Simulation summary

crystal & space group & system & theory & remark & result \\
\hline
Ba$_6$PtAs$_2$ & C2/m & - & r2SCAN & - & electronic DOS in a window of about ±0.2 eV centered on the Fermi energy 0.573 states/eV per atom \\
Co$_3$Zn & R$\bar{3}$m & (11$\bar{2}$0) facet, 3.8 Å thick film & HISS & doubtful: the cells may be in different spin or electronic states, so their differences needn't come from the stated change & electronic DOS in a window of about ±0.2 eV centered on the Fermi energy 0.132 states/eV per atom; spin polarization P close to the Fermi level 56.33 %; maximum local spin moment 1.979 μ_B \\
HfZrSn & P4/nmm & - & PBEsol & - & electronic DOS in a window of about ±0.2 eV centered on the Fermi energy 0.711 states/eV per atom \\
Mn$_5$Co$_6$Si & Immm & (001) facet, 11.9 Å thick film & r2SCAN & - & electronic DOS in a window of about ±0.2 eV centered on the Fermi energy 0.662 states/eV per atom; spin polarization P close to the Fermi level 38.03 %; maximum local spin moment 3.703 μ_B \\
Fe$_3$RhCo$_2$ & P4/mmm & (110) facet, 6.0 Å thick film & HISS & - & electronic DOS in a window of about ±0.2 eV centered on the Fermi energy 0.155 states/eV per atom; spin polarization P close to the Fermi level 36.77 %; maximum local spin moment 3.525 μ_B \\
AgAl & Fd$\bar{3}$m & - & LDA (VWN) & - & electronic DOS in a window of about ±0.2 eV centered on the Fermi energy 0.305 states/eV per atom \\
Sc$_2$TiRu$_3$Si$_3$ & Amm2 & (010) facet, 17.4 Å thick film & r2SCAN & - & electronic DOS in a window of about ±0.2 eV centered on the Fermi energy 0.485 states/eV per atom \\
MgScCu$_2$ & P6$_3$/mmc & (10$\bar{1}$0) facet, 3.8 Å thick film & PBEsol & - & electronic DOS in a window of about ±0.2 eV centered on the Fermi energy 0.740 states/eV per atom \\
AuNiSb & F-43m & (110) surface, 4.2 Å film & HSE06 & - & electronic DOS in a window of about ±0.2 eV centered on the Fermi energy 0.531 states/eV per atom \\
YPdAuAg & I$\bar{4}$m2 & (100) facet, 4.2 Å thick film & r²SCAN+SOC & doubtful & electronic DOS in a window of about ±0.2 eV centered on the Fermi energy 0.393 states/eV per atom \\
Ru$_2$RhCoAl$_4$ & R3m & (11$\bar{2}$0) facet, 6.2 Å thick film & HSE06 & - & electronic DOS in a window of about ±0.2 eV centered on the Fermi energy 0.342 states/eV per atom \\
Sc5Pt4Sn & P4/mmm & - & MGGAC & - & electronic DOS in a window of about ±0.2 eV centered on the Fermi energy 0.569 states/eV per atom \\
La$_3$RhPt$_2$In$_3$ & P$\bar{6}$2m & (10$\bar{1}$0) facet, 13.3 Å thick film & r²SCAN+SOC & - & electronic DOS in a window of about ±0.2 eV centered on the Fermi energy 0.664 states/eV per atom \\
Sc$_3$HfCu$_2$ & P4/mmm & (110) facet, 4.5 Å thick film & vdW-DF & - & electronic DOS in a window of about ±0.2 eV centered on the Fermi energy 1.152 states/eV per atom \\
Au6Ag2Zn3 & C2/m & (100) surface, 13.9 Å film & PBEsol & - & electronic DOS in a window of about ±0.2 eV centered on the Fermi energy 0.335 states/eV per atom \\
Pd$_7$SnGe$_2$ & I4/mmm & (100) facet, 4.0 Å thick film & r²SCAN+SOC & doubtful & electronic DOS in a window of about ±0.2 eV centered on the Fermi energy 0.416 states/eV per atom \\
Nb$_8$Pd & Fmmm & (001) facet, 20.6 Å thick film & OFR2 & - & electronic DOS in a window of about ±0.2 eV centered on the Fermi energy 1.078 states/eV per atom \\
V$_2$Sn & I4/mmm & - & MS0 & - & electronic DOS in a window of about ±0.2 eV centered on the Fermi energy 0.638 states/eV per atom; ⟨v$_F$⟩ 3.239 10⁵ m/s \\
WSb2S & C2/m & (010) surface, 7.9 Å film & LDA & - & electronic DOS in a window of about ±0.2 eV centered on the Fermi energy 0.528 states/eV per atom \\
Pt3CuAl6 & P3m1 & - & r²SCAN+SOC & - & electronic DOS in a window of about ±0.2 eV centered on the Fermi energy 0.184 states/eV per atom \\
PdNiTe & Pnma & (010) surface, 7.5 Å film & HSE06 & - & electronic DOS in a window of about ±0.2 eV centered on the Fermi energy 0.423 states/eV per atom \\
Ti$_2$Ta & P6/mmm & (10$\bar{1}$1) facet, 11.3 Å thick film & rev-vdW-DF2 & doubtful: the cells may differ in a second way, such as a distortion that only some of them made, so their differences needn't come from the stated change & electronic DOS in a window of about ±0.2 eV centered on the Fermi energy 1.943 states/eV per atom \\
YB$_2$C & Pbam & (010) facet, 13.6 Å thick film & PBEsol & - & electronic DOS in a window of about ±0.2 eV centered on the Fermi energy 0.263 states/eV per atom \\
Nb$_3$MoRu$_2$ & Cmmm & (100) facet, 8.9 Å thick film & r²SCAN-L & - & electronic DOS in a window of about ±0.2 eV centered on the Fermi energy 0.888 states/eV per atom \\